Computed values

cubic Mo (Im-3m), W_Mo-H_i pair, 108-site supercell, pair distance 4.80 Å, no shared host neighbors, H coordinated to 4 Mo by DFT (r2SCAN) (remark: not checked against measurements) => binding energy (positive for attraction) 0.003 eV
cubic Rh (Fm-3m), Cu_Rh-N_i pair, 108-site supercell, pair separation 4.26 Å, 1 common host neighbor, N coordinated by 6 Rh by PBEsol on rescaled r2SCAN geometries (remark: not checked against measurements) => binding energy (positive for attraction) 0.035 eV
orthorhombic NiSi (Pnma), pair of Al atoms, each substituting for Si,, MnP-type structure, 96-site supercell by RPBE on rescaled r2SCAN geometries (remark: not checked against measurements) => binding energy of the lowest-energy configuration found (positive = attractive) 0.014 eV
hexagonal Ru (P6_3/mmc), Si_Ru-H_i pair, 96-site cell, d_pair = 3.55 Å, 2 host neighbors in common, CN(H–Ru) = 6 by RPBE on rescaled r2SCAN geometries (remark: not checked against measurements) => binding energy (positive for attraction) 0.013 eV
tetragonal CuAl2 (I4/mcm), Mn_Cu-F_i pair, θ phase, 96-atom host supercell by DFT (r2SCAN) (remark: not checked against measurements; the functionals find different magnetic states) => binding energy of the lowest-energy configuration found (positive = attractive) 0.013 eV
one F atom on substrate-free graphene with a hexagonal six-vacancy cluster and N_C substitutions at its 6 rim sites by r2SCAN+rVV10 (remark: barely checked against measurements) => binding energy at the most stable site (relative to the free atom, positive if bound) 1.57 eV, deepest-site energy with respect to half a F2 molecule -0.73 eV, deepest-site energy referenced to an adatom on the defect-free sheet -0.06 eV
Ir (Fm-3m), Mn-H pair (Mn on Ir's site and interstitial H), 108-site supercell, 1.76 Å apart, sharing 3 host neighbours, H beside 3 Ir by RPBE on rescaled r2SCAN geometries (remark: not checked against measurements) => binding energy (positive for attraction) 0.054 eV
cubic Al (Fm-3m), pair of Ru atoms, each substituting for Al,, supercell of 108 sites, pair distance 4.03 Å, ideal sites 3.99 Å apart, 4 shared host neighbours by PBEsol on rescaled r2SCAN geometries (remark: the same calculation in r2SCAN missed its lab check on indium's pairs in Cu and Ag; the interaction reaches far, so further shells and periodic images may matter; may not be converged with the k-mesh) => binding energy (positive for attraction) 0.015 eV